First-principles data

When interstitial B at the Σ5 (310)[001] symmetric tilt grain boundary in θ-CuAl2 (1.1 solute atoms per nm²) is calculated with r²SCAN (remark: may include another fault beside the boundary), the shortest B-Al distance is 2.11 Å, the shortest B-Cu distance is 2.21 Å and the expansion normal to the boundary, relative to the clean one is 0.06 Å.